Within PBEsol, O at the Σ9 (221)[1-10] symmetric tilt grain boundary in fcc Rh (1.15 solute atoms per nm²) (remark: the same calculation in r2SCAN missed its lab check) is found to have a segregation energy at the most stable site, relative to the most stable site in bulk Rh (negative = bound) of -1.23 eV.